Simulation summary

According to r2SCAN, trigonal YScAl$_{2}$O$_{6}$ [P$\bar{3}$m1, No. 164] (biaxially strained by +2.4% in the (10$\bar{1}$0) plane) has a c-axis lattice parameter of 11.76 angstrom, a mass per unit volume of 4.161 g/cm^3, a mean nearest-neighbour distance of 1.936 angstrom, a shortest Y nearest-neighbour distance of 2.231 angstrom, a longest Y bond length in the first coordination shell of 2.249 angstrom and a lattice strain perpendicular to the (10$\bar{1}$0) planes of -2.278 %.
At the PBE level, rhombohedral sodium bismuth tetrafluoride [R$\bar{3}$m, No. 166] shows an ε(0) of 20.